Simulation summary

With DFT (r2SCAN), we obtain for Ca2Pt3In5 [Cmc2_1] a D(E_F) of 0.46 per eV per atom.

With DFT (r2SCAN), we obtain for NaLi2Ru6O12 [P-6] a ⟨q_Bader⟩(Na) of 0.90 e, a ⟨q_Bader⟩(Li) of 0.91 e, a ⟨q_Bader⟩(Ru) of 1.64 e and a ⟨q_Bader⟩(O) of -1.05 e.

Calculations on Fe2Ni6Ga [C2/m] with DFT (r2SCAN) yield a maximum ρλ over the transport axes of 12.2 ×10⁻¹⁶ Ω m² and a spin polarization of the current of 85 %.

Calculations on Sr4Al5Si6 [Cmc2_1] with DFT (r2SCAN) yield a D(E_F) of 0.28 per eV per atom.

With DFT (r2SCAN), we obtain for SrCuScTe2S [Cmcm] an electron effective mass for density of states calculations of 0.55 m_0, a conduction-band effective DOS at 300 K of 1e+19 per cm³, an energy separation to the next conduction band of 0.34 eV, an effective mass of a hole (m*_h) of 0.45 m_0, a valence-band density-of-states effective mass of 0.60 m_0 and a VB effective density of states at 300 K of 1.2e+19 per cm³.

Calculations on MgRh2P2 [I4/mmm] with DFT (r2SCAN) yield a D(E_F) of 0.24 per eV per atom.

Calculations on C2H6ClCuSe [P2_1/c] with r2SCAN+rVV10 yield an elastic constant C46 of -1.0 GPa.

With r2SCAN+rVV10, we obtain for BaPdBi [P6_3/mmc] a ⟨q_Bader⟩(Ba) of 1.31 e, a ⟨q_Bader⟩(Pd) of -0.72 e and a ⟨q_Bader⟩(Bi) of -0.59 e.

Calculations on NaFe2Cl6 [C2] with r2SCAN+U+rVV10 yield a T_N of 18 K, a T_MF of 64 K, an asymptotic Curie temperature of -68 K, a magnon band width of 7.6 meV, a largest spin-wave velocity of 2.7 km/s and a slowest spin-wave velocity v_sw of 1.1 km/s.

Calculations on YMnPdSi2 [I-4m2] with DFT (r2SCAN) yield a ΔE_f of -0.8 eV per atom.

Calculations on EuBi3V4O16 [P-4m2] with DFT (r2SCAN) yield a Bader volume averaged over Eu sites of 14.7 Å³, a Bader volume averaged over Bi sites of 16.1 Å³, a Bader volume averaged over V sites of 7.6 Å³ and a Bader volume averaged over O sites of 15.5 Å³.

With r2SCAN+rVV10, we obtain for K2LaPuS4 [P2/m] a size of the spin moment per plutonium atom with spin-orbit interaction included of 4.56 μ_B and a net spin moment with SOC of 4.85 μB per formula unit.

Calculations on Cs2YMg3F12 [R-3m] with DFT (r2SCAN) yield a ΔE_f of -3.5 eV per atom.

With DFT (r2SCAN), we obtain for Pd4CuAu [P4/mmm] an average imaginary part of the interband relative permittivity (800–2500 nm) of 41.

With DFT (r2SCAN), we obtain for Mn2S3 [R-3] an ω_p of 1.33 eV, a √⟨v_F²⟩ of 2.08 ×10⁵ m/s, a λ × ρ_0 of 62.8 ×10⁻¹⁶ Ω m², a min. plasma freq. of 1.17 eV, a maximum plasma frequency of 1.41 eV and a resistivity scaling figure of merit ρλ for the best axis of 56.8 ×10⁻¹⁶ Ω m².

With hybrid DFT (HSE06), we obtain for LiBaPuTe3 [Cmcm] a calculated minimum direct band gap of 2.09 eV.

With DFT (r2SCAN), we obtain for La2Ag12Al5 [R-3m] an imaginary part of the interband dielectric function at 3 eV of 9.5 and an imaginary part of the interband dielectric function at 5 eV of 5.5.

With DFT (r2SCAN), we obtain for silver titanyl phosphate [C2/c] an elastic constant C46 of 12.0 GPa.

With DFT (r2SCAN), we obtain for Dy3(SeO3)4F [P6_3mc] a Bader volume averaged over Dy sites of 12.8 Å³, a Bader volume averaged over Se sites of 18.2 Å³, a Bader volume averaged over O sites of 14.3 Å³ and a Bader volume averaged over F sites of 12.2 Å³.

With DFT (r2SCAN), we obtain for InGa2Ge2 [I4/mmm] a maximum ρλ over the transport axes of 23.1 ×10⁻¹⁶ Ω m².

Calculations on C10H8I2N2Pd [C2/c] with r2SCAN+rVV10 yield a convex hull distance ΔE_hull of 225 meV per atom, an E_coh of 4.94 eV per atom, a crystallographic density D_x of 2.97 g/cm³ and a formation energy with SOC of -0.034 eV per atom.

Calculations on FrHS2O7 [P-1] with DFT (r2SCAN) yield an electron effective mass for density of states calculations of 0.53 m_0, a conduction-band effective DOS at 300 K of 9.8e+18 per cm³, an energy separation to the next conduction band of 1.22 eV, an effective mass of a hole (m*_h) of 13 m_0, a valence-band density-of-states effective mass of 12 m_0 and a VB effective density of states at 300 K of 1.1e+21 per cm³.

With DFT (r2SCAN), we obtain for CaScTiPt2 [I-4m2] a ⟨q_Bader⟩(Ca) of 1.42 e, a ⟨q_Bader⟩(Sc) of 1.52 e, a ⟨q_Bader⟩(Ti) of 1.33 e and a ⟨q_Bader⟩(Pt) of -2.14 e.

With DFT (r2SCAN), we obtain for Cu6ZnO8 [Fm-3m] a total magnetic moment per atom of 0.1 μB/atom.